DFT results

sulfur adatom on iridium (111) by DFT-PBEsol (remark: not checked against measurements) -> adsorption energy from the free atom (negative if bound) -5.836 eV